| compound | symmetry | system | method | result | measured |
|---|---|---|---|---|---|
| SrCaP2 | P-62m | - | r²SCAN | optical dielectric constant calculated with r2SCAN 6.86 | - |
| CuBi3Ge6O18 | P1, triclinic | - | r²SCANh | net magnetic moment μ 0.00 μB per atom | - |
| Bi4GeTe7 | P-3m1, trigonal | - | r²SCAN+rVV10 | shear modulus 21 GPa; Young's modulus 51 GPa | - |
| Pb2Fe | I4/mcm, tetragonal | - | r²SCAN | volume 23.0 Å3/atom | - |
| IrYSi | Pnma, orthorhombic | (102) face | r²SCAN+rVV10 | surface energy γ 1.84 J/m^2 | - |
| CdCu2SiSe3S | Cm, monoclinic | (010) face | r²SCAN+rVV10 | surface energy γ 0.70 J/m^2 | - |
| orthorhombic VCrO4 | Cmcm, orthorhombic | - | HSE06 (on a learned potential's structures, which DFT didn't relax again where its forces were small, with any size correction from that potential's own relaxations, and in HSE06's lattice) | HSE06-calculated migration energy Em for 3D diffusion of H_i 1.533 eV | - |
| BeTe | F-43m, cubic | start: r²SCAN | GW (G0W0@r²SCAN) | computed energy band gap 3.23 eV | band gap = 2.8 eV (zinc blende, 300 K, indirect, optical reflection) |
| AuCu II | - | - | r²SCAN | shear modulus 38 GPa; Young's modulus 105 GPa | AuCu (fcc, Fm-3m): Young's modulus = 102.97 GPa (polycrystal) |
| Zr6Sb2N | C2/m, monoclinic | (11-1) face | r²SCAN | workfunction 3.18 eV | - |
| Ga7Li2 | R3m, rhombohedral | - | r²SCAN | volume 18.9 Å3/atom | - |
| Ti48PS24 | P2/m | no spin | r²SCAN | ΔEf -1.19 eV per atom | - |
| FeVB | P-62m, hexagonal | - | r²SCAN | net magnetic moment μ 0.00 μB per atom | - |
| Sn2Ta2O7 | Cmc21 | - | HSE06 | computed direct gap Eg^dir 3.29 eV; computed band gap with SOC 2.81 eV; ρ_calc 7.69 g/cm³; energy above the convex hull of competing phases 96 meV per atom | Sn2Ta2O7 (sukulaite, Fd-3m): density = 8.33 g/cm³ (synthetic) |
| AlInCu2Te4 | I-4, tetragonal | - | r²SCAN+rVV10 | ΔEf -0.36 eV per atom | - |
| Hf2Si | I4/mcm, tetragonal | neutral vacant Hf site | LDA | vacancy-induced change in total magnetic moment 0.00 μ_B | - |